DFT results

Tl3BO3 (thallium(I) orthoborate) in P6_3/m, No. 176 was studied in DFT-r2SCAN, where its enthalpy of formation equals -1.45 eV per atom.
Zn16AsS15 in I-43m, No. 217 was studied in DFT-HSE06, where its volume equals 20.1 A^3/atom.
Y2Ir2Al in Immm, No. 71 was studied in DFT-r2SCAN, where its total magnetic moment per atom equals 0.00 μ_B/atom.
Within DFT-r2SCAN, M'-yttrium orthotantalate in P2/c, No. 13 is found to have a total magnetic moment per atom of 0.00 μ_B/atom.
Within r2SCAN+rVV10, the (10-11) surface plane of AlB2-type titanium diboride is found to have an E_surf of 3.54 J/m2.
The (10-11) surface plane of Ba2AgO2Br in R-3m, No. 166 was studied in r2SCAN+rVV10, where its E_surf equals 0.65 J/m2.
Y3Os8B6 in Fmmm, No. 69 was studied in r2SCAN+rVV10, where its ρ equals 13.45 g/cc, its formation energy with respect to competing phases equals 50 meV/atom, its cohesive energy per atom equals 7.44 eV per atom and its electronic DOS g(E_F) equals 0.61 per eV per atom.
Within DFT-r2SCAN, GeSi31 in I-43m is found to have a bulk modulus of 96 GPa.
Within r2SCAN+rVV10, Ba2CuO2Br in R-3m, No. 166 is found to have an enthalpy of formation of -2.28 eV per atom.
YCu26 in Fm-3m, No. 225 was studied in DFT-PBEsol, where its total magnetic moment per atom equals 0.00 μ_B/atom.
CaCo2Ge2 in I4/mmm, No. 139 was studied in r2SCAN+rVV10, where its enthalpy of formation equals -0.41 eV per atom.
Within r2SCAN+rVV10, LiRhIn2 in Fm-3m, No. 225 is found to have an enthalpy of formation of -0.50 eV per atom.
Indium incorporated on the zirconium sublattice in Zr2ON2 in C2/m, No. 12 was studied in the study of a defect (r2SCAN, against HSE06's band edges, with one trapped carrier's self-interaction removed), where its defect formation enthalpy at mid-gap E_F under the growth conditions most favourable to the defect equals 2.10 eV, its defect-related photoluminescence (PL) peak energy equals 1.84 eV and its classical capture barrier equals 1.07 eV.
The (10-12) surface plane of ScAuAl in P-62c, No. 190 was studied in DFT-r2SCAN, where its E_surf equals 1.50 J/m2.
The (112) surface plane of Ca2MgIr2 in Immm, No. 71 was studied in DFT-r2SCAN, where its workfunction equals 3.44 eV.
CeOs2B2 in Fddd was studied in r2SCAN+rVV10 (remark: the magnetic order is undecided), where its total magnetic moment per atom equals 0.08 μ_B/atom.